Calculated properties

- gas-phase reaction Al(MeCp)Cl2 → AlHCl2 + cyclo[C(CH2)CHCHCHCH]: r2SCAN+rVV10//PBE0-D3(BJ) (remark: the same calculation in ωB97M-V missed its lab check on main-group barriers; the saddle lies below the separated products; a bond opens before this saddle, over an unknown barrier) ΔH‡(298 K), single step 194.1 kJ mol⁻¹
- gas-phase reaction CH3CH2SH + SiF(OSiH3)3 → HF + Si(OSiH3)3(SCH2CH3), second reactant: a molecular model of a fluoride; surface modeled: silica: r2SCAN-D4//ωB97X-D3(BJ) (remark: not checked against measurements) singlet TS enthalpy relative to isolated reactants (T = 298 K) 140.6 kJ mol⁻¹
- gas-phase reaction RuCp(dmpd) + NH3 → RuCp(NH2) + Hdmpd, dmpd: 2,4-dimethylpentadienyl: PBE0-D3(BJ) (remark: not checked against measurements; the saddle lies below the separated products; the barrier from the reactants' complex may be much higher) H<sub>TS</sub> − ΣH(separated reactants) at 298 K, one step 86.1 kJ mol⁻¹, S(TS) − ΣS(separated reactants) at 298 K and 1 bar, one step -160 J/(mol K)
- gas-phase reaction Ti(OMe)3(OEt) → Ti(OH)(OMe)3 + C2H4: ωB97M(2)//PBE0-D3(BJ) (remark: not checked against measurements) one-step activation enthalpy at 298 K 263.3 kJ mol⁻¹